According to RPBE//rev-vdW-DF2, the reaction Ru(Me-amd)2* + O* → Ru(CH3NC(CH3)NCH2)(Me-amd)* + OH* on Ru(0001) (Me-amd: N,N'-dimethylacetamidinate) has an E_TS − E_IS, with the reactants adsorbed separately as the initial state of 1.59 eV.
According to rev-vdW-DF2, the reaction MoO2(acac)2* + O* → MoO2(CH3C(O)CHC(CH2)O)(acac)* + OH* on Mo(321) (acac: acetylacetonate) (remark: this method missed its lab check; the barrier may be far too high, as the path may not begin at the reactant's lowest pose) has an E_TS − E_IS, with the reactants adsorbed separately as the initial state of 1.84 eV.